compound	space group	method	remark	formation energy [eV/atom]
Ge2Mg2Si	#8	PET-OMat-S (machine-learned potential)	doubtful: it relaxed to a cell whose proportions differ from the given one's by over 8%	0.06